Computed values

formula	case	theory	remark	result
Pt adatom on freestanding 1H-MoS2 (monolayer, ε = 4% biaxial tension) with one S vacancy on each side, nearest to each other	-	r²SCAN+rVV10	this method missed its lab check	binding energy (at its deepest site, against the free atom, positive if bound) 6.03 eV; energy relative to bulk Pt (at its deepest site) 0.08 eV; energy relative to an adatom on the pristine sheet (at its deepest site) -2.63 eV
amorphous In-Ga-Zn-O (In:Ga:Zn = 2:3:1)	O atom (bonded to 1 In and 2 Ga; 2.65 Å from the defect) at an O vacancy holding one H (charge -1; as H on metal; the missing O was bonded to 1 In and 2 Ga; nearest metals Ga at 1.7 Å, In at 1.8 Å, Ga at 2.1 Å, Ga at 3.0 Å and Ga at 3.5 Å)	r2SCAN	not checked against measurements; a learned potential made the glass; the structure isn't a minimum in HSE06; metals trap two of the electrons, and in HSE06 such forms are almost never as stable as charge +1; includes a lasting rearrangement of the glass; without the cell's charged background, about 0.2 eV higher per unit of positive charge; with the core hole its sign may differ	initial-state O 1s binding-energy shift (relative to its element's mean in the defect-free film) 0.32 eV; initial-state O 1s binding-energy shift (relative to the same atom without the defect) 0.35 eV